Al3Hf (I4/mmm), 0.2 at% Al above stoichiometry, D0_22 (tI8) polymorph by r²SCAN + transition-state theory with r²SCAN vibrations (remark: this method missed its lab check on diffusion in compounds; a lower path may exist) → activation energy for net-transport (non-tracer) diffusion of Al along the c axis at 300 °C 1.78 eV, log10 of the mass-transport (non-tracer) diffusion coefficient of Al along the c axis in cm²/s at 100 °C -26.3, log10 of the mass-transport (non-tracer) diffusion coefficient of Al along the c axis in cm²/s at 300 °C -17.9, log10 of the mass-transport (non-tracer) diffusion coefficient of Al along the c axis in cm²/s at 400 °C -15.6, c-axis diffusion prefactor D_0 for net mass transport of Al (non-tracer) 0.005 cm²/s, activation volume for net-transport (non-tracer) diffusion of Al along the c axis 0.33 atomic volumes